DFT results

1. C<sub>3</sub>H<sub>3</sub>BrN<sub>2</sub> (P2<sub>1</sub>/c, No. 14): r2SCAN+rVV10 E(VB) − E(VB−1) 0.00 eV